## NiO₆OsRb₂ (P3̄m1, #164)
r2SCAN+U results
energy separation to the next valence band of the same spin: 0.00 eV

## CoCsF₆ (C2/m, #12)
r2SCAN+U results
energy separation to the next valence band of the same spin: 0.09 eV

## K4N2Br3 (C2/c)
r2SCAN+rVV10 results
energy separation to the next valence band of the same spin: 0.00 eV

## Sr₂Pb₂Cu₃CmO₈ (P2/m, #10)
DFT-r2SCAN results
energy separation to the next valence band of the same spin: 0.02 eV